According to DFT-PBEsol, La2Rh4NiPtB2 (space group I4/mmm) has an average DOS within approximately ±0.2 eV of the Fermi level of 0.138 states/eV per atom, a VRH shear modulus G of 62.09 GPa, a Hill Young's modulus EH of 167.2 GPa, a C11 of 279.9 GPa, a C12 of 151.3 GPa and a C13 of 115.1 GPa.